Simulation summary

crystal	symmetry	method	volume scaling exponent of the magnetic moment	bulk modulus B [GPa]
NbFeRhIr	I-4m2	DFT (r2SCAN)	0.70	243
HfNi5	F-43m	DFT (r2SCAN)	2.23	204
Ca2CuIrO6	P21/c	DFT (r2SCAN)	0.13	140
Sr2Y3Sn4	P21/c	DFT (r2SCAN)	0.33	51.9
Mn2Co2NiPtGa2	P-4m2	DFT (r2SCAN)	0.47	177
NiAuO2	R-3m	r2SCAN+U	1.05	157
ScMn2B4	Immm	DFT (r2SCAN)	1.27	195
La4CuTe3	Cmmm	r2SCAN+rVV10	1.24	57.0
Na2BaCuV2O8	C2/c	DFT (r2SCAN)	0.14	72.2
Sc6IrAs2	P-62m	DFT (r2SCAN)	0.25	92.1
Cu3MnTe2S2	Cmm2	DFT (r2SCAN)	-0.26	33.6
Cr2RhIr5	Amm2	DFT (r2SCAN)	4.86	272
Ti3Ag4	I4/mmm	DFT (r2SCAN)	2.12	124
Mn2Rh3Pt4	C2/m	DFT (r2SCAN)	0.67	223
Sc2ZnAl3	R-3m	DFT (r2SCAN)	2.83	93.5
Zr3Fe2Cu	P4/mmm	DFT (r2SCAN)	3.18	110